CuCrSnS$_{4}$(010) surface (space group No. 74) / r²SCAN / γ$_{surf}$: 0.67 J/m2